Compound & System & Method & Remark & Quadrupole coupling C_Q of ⁶⁷Zn [MHz] \\
\hline
non-crystalline In–Ga–Zn oxide with [In]:[Ga]:[Zn] = 1:3:2 & Zn atom (bonded to 4 O; 2.91 Å from the defect) at interstitial H (charge +1; as a hydroxyl; nearest metals Zn at 2.4 Å, In at 2.5 Å, In at 2.8 Å, Ga at 2.9 Å and Zn at 2.9 Å) & LAK on r2SCAN geometries & such values missed their lab check; a learned potential made the glass & 19.2 \\